Simulation summary

Crystal; Space group; System; Functional; Remark; Result
reaction 3 Rh(Me-amd)(CO)2(g) + 4 SiH4(g) → Rh3Si4(s) + 3 CH3NCCH2(g) + 3 HCN(g) + 6 CO(g) + 25/2 H2(g); -; Me-amd: N,N'-dimethylacetamidinate; ωB97M(2) with measured sublimation enthalpies and rev-vdW-DF2's formation energy of the solid; the same calculation in ωB97M-V missed its lab check; enthalpy of reaction at 298 K 5.24 eV
α-Al2O3; R-3c; interstitial O next to interstitial O, charge -1, spin 1/2, about C1 symmetry, nucleus: O with 4 Al at 1.83 to 1.99 Å, 2.29 Å from the atom with the most spin; r2SCAN on HSE06 geometries; "this charge is never the stable one; in a test radical the isotropic part was over 25% off the all-electron value"; "¹⁷O Fermi contact term -11.4 MHz; oxygen-17 anisotropic hyperfine constant b, defined by A∥ = a + 2b -3.60 MHz"
iPrOH adsorbed on bare Cu2O(111); -; intact molecule, surface coverage 0.81 nm^-2; r2SCAN+rVV10; -; "surface distortion energy 0.43 eV; deformation energy of the adsorbate 0.06 eV; interaction term of the adsorption energy, with adsorbate and surface in their deformed geometries -1.90 eV; non-local dispersion part of the adsorption energy -0.32 eV"
4H-silicon carbide; P6₃mc; substitutional Zn on the C site, 4H polytype, hexagonal carbon site, q = +1, 3 unpaired spins, without phonon-carrier scattering, defect density 1e20 cm⁻³, orientation-averaged; PBEsol (partly with r2SCAN force constants) + T-matrix and Boltzmann transport; "the same calculation in r2SCAN missed its lab check on dopants that give free carriers; the defect's scattering is probably a little low; leaves out scattering by the defect's spin or reorientation; from a small supercell, whose images affect the defect strongly"; "LTC at 300 K with a 20 nm boundary MFP 23.7 W/m-K; LTC at 300 K with a 100 nm boundary MFP 48.6 W/m-K; LTC at 300 K with a 1000 nm boundary MFP 80.1 W/m-K"
layered hexagonal AlN with buckling suppressed by constraint; -; no applied stress or strain; RPA@r2SCAN on r2SCAN+rVV10 geometries; not checked against measurements; energy relative to the wurtzite phase 237.4 meV per formula unit
the first transition state in the aqueous cleavage of the In-N bond of In(OH)F(H2O)-NHIn(OH)2(H2O) (a cluster model of InN) by HF with H3O⁺; -; "3 further explicit waters, etchant at 1 mol/L, its parts already together, a path on which the metal first binds the new group; at this point: In-F forms"; B3LYP-D4/C-PCM; -; "distance between the central In and the leaving N 2.146 Å; imaginary frequency (absolute value) 93 1/cm; In-F distance (forming bond) 2.889 Å; forming bond–leaving group bond angle 77 degrees"
ZrSiO4; I41/amd; vacancy of O, charge -1, spin 1/2, about Cs symmetry, nucleus: O with 1 Si at 1.61 Å and 2 Zr at 2.21 to 2.26 Å, 2.26 Å from the atom with the most spin; hybrid DFT (HSE06); -; "¹⁷O Fermi contact term 4.22 MHz; oxygen-17 anisotropic hyperfine constant b, defined by A∥ = a + 2b -1.09 MHz; site spin magnetisation (Voronoi-cell integration) 0.024 electrons; integrated s spin density inside the atomic PAW sphere -0.001 electrons"
CHF₃ on hydroxylated wurtzite ZnO (10-10) with 3.0 on-top OH, 3.0 bridging OH and 3.0 co-adsorbed H₂O molecules per nm²; -; intact molecule, surface coverage 0.75 nm^-2; RPBE-D3//r2SCAN+rVV10; not checked against measurements; E_ads (negative for stable adsorption) -0.24 eV